DFT results

1. hydroxylated β-Ga2O3(010) (starting terminal/bridging OH = 5.8/5.8 nm⁻²) with Br substituting for OH at a coverage of 8.7 Br nm⁻², removal of one surface atom as GaBr3(g), in-plane supercell area: 1.37 nm2: HSE06//r2SCAN+rVV10 (remark: not checked against measurements; a rebuilt layer, which a real surface needn't reach; an upper bound) removal energy of the most easily removed site found, with surface species providing any ligands 0.45 eV
2. amorphous TiO2 with 4.1 OH per nm², carrying the product of Ru(dmbd)(CO)3 → Ru(dmbd)(CO)2* + CO, H2 adsorbed, 1.46 nm² cell, gas at 10 Pa: transition-state theory on optB88-vdW//r2SCAN+rVV10 (remark: not checked against measurements; one patch of a glass that a learned potential made) log10 of the equilibrium site occupancy (fraction of sites) by the intact molecule at 250 °C, neglecting reactions -6.9
3. gas-phase ion-pair formation e⁻ + nPrOH → nPr⁺ (rearranged) + OH⁻ + e⁻, parent molecule: 1-propanol: PBE0-D3(BJ)//ωB97X-D3(BJ) (remark: not checked against measurements) thermochemical threshold E_th(0 K) 9.47 eV
4. one adsorbed Cu atom at an A-type step (square microfacet) of Cu(111) with an alternating Cu–W step edge: transition-state theory on PBEsol (remark: the same calculation in r2SCAN+rVV10 missed its lab check on barriers; the added element's arrangement is assumed; the prefactor is assumed, and may be tenfold off; only a scale, as the barrier is under 3 kT) rate constant k(250 °C) per path for descent of the step by the exchange mechanism 1.1e+11 s⁻¹, rate constant k(400 °C) per path for descent of the step by the exchange mechanism 2.2e+11 s⁻¹
5. the gas-phase dissociation Zn(OH)(dmap) → Zn(OH) + dmap, dmap: 1-dimethylamino-2-propoxo: ωB97M-V//ωB97X-D3(BJ) (remark: not checked against measurements) bond dissociation energy at 0 K 4.24 eV
6. amorphous Al2O3 with 7.2 OH per nm², reaction O-H* + Hf(NMe2)4 → O-Hf(NMe2)3* + HNMe2 (Hf(NMe2)4 = tetrakis(dimethylamido)hafnium) at a full inhibitor layer of acetylacetone (enol) (bound by Hacac + OH* → C5H7O2* + H2O; 3.6 per nm²), 1.11 nm² cell, gas at 10 Pa: transition-state theory on rev-vdW-DF2//r2SCAN+rVV10 (remark: not checked against measurements; from a constrained structure, not a true saddle; one patch of a glass that a learned potential made; the slab has a lower form; with estimated vibrations) Arrhenius activation energy E_a with the adsorbed state as initial state, T = 250 °C 1.94 eV, log10 of the forward rate constant from the adsorbed state (s⁻¹) at 250 °C -5.6, log10 of the reaction probability at 250 °C -23.5
7. reaction NH3* → NH2* + H* on Ru(0001) precovered with 0.6 cymene per nm², 1.59 nm² cell, cymene: p-cymene: RPBE//rev-vdW-DF2 (remark: the clean surface's cell may differ in width) ΔE_TS relative to the clean surface (gas-phase reference for both) 0.10 eV
8. Si3N4/Al0.25Ga0.75N (polar faces), Si atom (bonded to 4 N at 1.67 to 1.90 Å; 3.3 Å from the defect's centre; 0.4 Å into the amorphous Si3N4 from the interface at the N face (000-1) of Al0.25Ga0.75N) at an N vacancy (charge +1; 1.4 Å into the amorphous Si3N4 from the interface at the N face (000-1) of Al0.25Ga0.75N) in a stack: PBEsol ΔSCF on HSE06 geometries (remark: atoms' shifts narrowly missed their lab check; one small model of the interface; atoms move off their sites; the frozen core made Si's shifts 12% too large in test molecules) Si 2p core-level shift relative to the same atom in the defect-free structure 0.10 eV, Si 2p core-level shift in the initial-state approximation, with respect to the same atom in the absence of the defect 0.16 eV, contribution of final-state screening to the silicon 2p XPS shift compared with the same atom without the defect -0.06 eV